Calculated properties

formula & space group & system & method & substitutional energy [eV] \\
\hline
Ca2AuAg & Fm-3m & Cu substituting for Au, 1 in 8 & r2SCAN+SOC & 1.7 \\